Calculated properties

Compound; Space group; System; Functional; Remark; Result
diamond cubic silicon; Fd-3m, No. 227; nitrogen interstitial defect neighboring a substitutional antimony impurity (N(i)–Sb(Si)), charge +1, spin 1/2, about Cs symmetry, nucleus: Si with 3 Si at 2.34 to 2.36 Å and 1 Sb at 2.66 Å, 5.89 Å from the atom with the most spin; HSE06; sensitive to the k-mesh; "local spin population from Voronoi analysis 0.107 electrons; s contribution to the site's PAW-sphere spin magnetisation 0.009 electrons; p contribution to the site's PAW-sphere spin magnetisation 0.040 electrons"
monoclinic hafnium oxide; P2_1/c, No. 14; carbon atom occupying an oxygen lattice site (C(O)), charge +3, spin 1/2, on the O site with 3 Hf at a mean 2.08 Å, about C1 symmetry, nucleus: Hf with 7 O at 2.07 to 2.20 Å, 2.91 Å from the atom with the most spin; r2SCAN on HSE06 geometries; -; local spin population from Voronoi analysis 0.009 electrons
4H-silicon carbide; -; chlorine atom occupying a carbon lattice site (Cl(C)), 4H polytype, charge +2, spin 1/2, on the hexagonal site of C, about Cs symmetry, nucleus: Si with 4 C at 1.88 to 1.90 Å and 1 Si at 2.62 Å, 2.62 Å from the atom with the most spin, mean of 2 alike; HSE06; -; "local spin population from Voronoi analysis 0.051 electrons; s contribution to the site's PAW-sphere spin magnetisation 0.003 electrons; p contribution to the site's PAW-sphere spin magnetisation 0.001 electrons; atomic d spin population ρd (PAW sphere) 0.013 electrons"
HfZrO4 (HZO); Pc, No. 7; hydrogen interstitial defect neighboring a fluorine atom occupying an oxygen lattice site (H(i)–F(O)), polar orthorhombic phase, Hf and Zr in alternate (001) planes, charge -1, spin 1/2, on the O site with 1 Hf and 2 Zr at a mean 2.11 Å, about C1 symmetry, nucleus: Zr with 6 O at 2.12 to 2.48 Å, 1 F at 2.15 Å and 1 H at 2.16 Å, with the most spin; PBEsol on HSE06 geometries; this charge is never the stable one; local spin population from Voronoi analysis 0.312 electrons
anatase titanium dioxide; I4_1/amd, No. 141; iron atom occupying a titanium lattice site (Fe(Ti)), charge +1, spin 3/2, about D2d symmetry, nucleus: Ti with 6 O at 1.88 to 2.01 Å, 3.04 Å from the atom with the most spin, mean of 4 alike; r2SCAN on HSE06 geometries; a lower, rearranged state exists; local spin population from Voronoi analysis 0.004 electrons
alpha-quartz SiO2; P3221; B on Si's site next to B on Si's site, charge -1, spin 1/2, about C1 symmetry, nucleus: Si with 4 O at 1.60 to 1.63 Å, 3.81 Å from the atom with the most spin; DD-PBE0 on HSE06 geometries; -; local spin population from Voronoi analysis 0.001 electrons
β-silicon nitride; -; oxygen atom occupying a nitrogen lattice site neighboring a carbon atom occupying a silicon lattice site (O(N)–C(Si)), charge -2, spin 1/2, on the N site with 3 Si at a mean 1.74 Å, about C1 symmetry, nucleus: Si with 1 O at 1.64 Å, 3 N at 1.75 to 2.08 Å and 1 C at 1.95 Å, 1.95 Å from the atom with the most spin; r2SCAN on HSE06 geometries; -; local spin population from Voronoi analysis -0.008 electrons